{"formula": "CpZr(NMe2)3 adsorbate on the otherwise clean Ta(110) surface", "case": "not dissociated, surface concentration 0.81E14 cm-2", "xc": "r2SCAN+rVV10", "remark": "partly dissociated, with a bond stretched by over 18%; at best metastable, as a reacted form is lower in r2SCAN+rVV10", "minimum Zr-Ta distance between adsorbate Zr and surface Ta [angstrom]": 3.01, "minimum C-Ta distance between adsorbate C and surface Ta [angstrom]": 2.19, "minimum N-Ta distance between adsorbate N and surface Ta [angstrom]": 2.27, "largest change in zirconium-carbon bond length on adsorption [angstrom]": 2.298, "largest C-C bond length change upon adsorption [angstrom]": 0.132, "largest change in zirconium-nitrogen bond length on adsorption [angstrom]": 0.129}